First-principles data

Compound  Case  Functional  Remark  0 K thermochemical threshold energy [eV]
gas-phase dissociative electron attachment e⁻ + SMe → H2CS + H⁻  parent molecule: methanethiyl radical  B2GP-PLYP-D3(BJ)//ωB97X-D3(BJ)  not checked against measurements  1.70
gas-phase dissociative ionization e⁻ + GeH2Et → GeH2 + C2H5⁺ + 2 e⁻  -  CCSD(T)//ωB97X-D3(BJ)  not checked against measurements  10.10
gas-phase dissociative electron attachment e⁻ + CuCl(SMe2) → Cu(SMe2)⁻ (as loosely held pieces) + Cl  -  r²SCAN-D4//ωB97X-D3(BJ)  not checked against measurements; a ground state's spin is unsure  4.30
dissociative electron attachment to gas-phase GaH2(NiPr2) yielding GaH(NiPr2)⁻ + H  -  ωB97M-V//ωB97X-D3(BJ)  not checked against measurements  2.06